Simulation summary

At the HSE06 level, a Mo-on-In substitution (Mo_In) in bixbyite indium(III) oxide in Ia-3 (charge +1, spin 1, on the In site with 6 O at a mean 2.19 Å, about C2 symmetry, nucleus: In with 6 O at 2.11 to 2.24 Å, 3.85 Å from the atom with the most spin, mean of 2 alike) shows a CQ(¹¹⁵In) of -140 MHz, an asymmetry of the EFG tensor of 0.17, a net unpaired spin inside the atomic Voronoi polyhedron of 0.001 electrons and a s-projected spin magnetization within the atom's PAW sphere of 0.001 electrons.